Simulation summary

molybdenite (molybdenum disulfide) (P63/mmc), Al replacing Mo (Al(Mo))
functional: hybrid DFT (HSE06)
remark: not checked against measurements
highest stable charge state: 0.00 e

ordered Sc0.125Al0.875N (Cm), C replacing N (C(N)), ordered alloy, Wyckoff 4b, NN: 3 Al + 1 Sc, d_avg = 1.91 Å
functional: hybrid DFT (HSE06)
remark: a further charge may be stable; a charge may not be stable; the carriers may be the host's own; not checked against measurements
highest stable charge state: 5 e

ordered Hf0.5Zr0.5O2 (P21), B replacing O (B(O)), chemically ordered alloy, host site 2a with 2 Zr/1 Hf/1 O coordination, d_avg = 2.21 Å
functional: r²SCAN with HSE06 band edges
remark: a further charge may be stable
highest stable charge state: 3 e
lowest stable net charge: -3 e

GaN (gallium nitride), C replacing N (C(N))
functional: r²SCAN with HSE06 band edges
remark: this method missed its lab check
highest stable charge state: 0.00 e
lowest stable net charge: -1 e

zinc-blende CdS (F-43m), interstitial Zn
functional: hybrid DFT (HSE06)
remark: a further charge may be stable; a lower state may be missing; this method missed its lab check
highest stable charge state: 2 e
lowest stable net charge: 0.00 e

ZnTe (zinc telluride), B replacing Te (B(Te))
functional: hybrid DFT (HSE06)
remark: a further charge may be stable
highest stable charge state: 0.00 e
lowest stable net charge: -3 e

C-type scandium oxide, interstitial Cr atom (Cr(i))
functional: r²SCAN with HSE06 band edges
remark: a lower state may be missing; a further charge may be stable; a charge may not be stable; the carriers may be the host's own
highest stable charge state: 5 e

c-indium oxide, Cl replacing O (Cl(O))
functional: DD-RSH-CAM
remark: a further charge may be stable; this method missed its lab check
highest stable charge state: 1 e
lowest stable net charge: 0.00 e

cubic SrTiO3 (Pm-3m), Ge on Sr's site
functional: hybrid DFT (HSE06)
remark: a further charge may be stable
highest stable charge state: 2 e
lowest stable net charge: 0.00 e

alpha-aluminum fluoride (R-3c), Cl replacing F (Cl(F))
functional: hybrid DFT (HSE06)
remark: the carriers may be the host's own; a charge may not be stable
highest stable charge state: 2 e

hafnon (hafnium silicate), Sn replacing Si (Sn(Si))
functional: r²SCAN with HSE06 band edges
highest stable charge state: 0.00 e
lowest stable net charge: -2 e

MgZnO2 (Pmc21), Hf on Zn's site, an ordered alloy
functional: r²SCAN with HSE06 band edges
remark: a further charge may be stable
highest stable charge state: 2 e
lowest stable net charge: 1 e